Simulation summary

* Ru (P63/mmc), Ti-F pair (Ti on Ru's site and F off-centre on a vacant Ru site), 96-site supercell: PBEsol on rescaled r2SCAN geometries (remark: not checked against measurements; may include binding to the vacancy beside F; the interaction reaches far, so further shells and periodic images may matter; only an order of magnitude, with no vibrational entropy) equilibrium log₁₀[c_pair/(c1 c2)] in dilute solution at 100 °C (c1 and c2 for unpaired atoms, all concentrations per host atom) 13.5, equilibrium log₁₀[c_pair/(c1 c2)] in dilute solution at 400 °C (c1 and c2 for unpaired atoms, all concentrations per host atom) 7.7
* Al (Fm-3m), Cu-F complex (substitutional Cu and off-center substitutional F on two Al sites), 108-atom host supercell: PBEsol on rescaled r2SCAN geometries (remark: not checked against measurements; may include binding to the vacancy beside F; may not be converged with the k-mesh; only an order of magnitude, with no vibrational entropy) equilibrium log₁₀[c_pair/(c1 c2)] in dilute solution at 100 °C (c1 and c2 for unpaired atoms, all concentrations per host atom) 1.8, equilibrium log₁₀[c_pair/(c1 c2)] in dilute solution at 400 °C (c1 and c2 for unpaired atoms, all concentrations per host atom) 1.6